the homogeneous gas reaction GeCl₄ + SiHCl → GeCl₃SiHCl₂ (bond insertion) was studied in PBE0-D3(BJ)//ωB97X-D3(BJ), where its reaction enthalpy at 298 K equals -251.7 kJ/mol.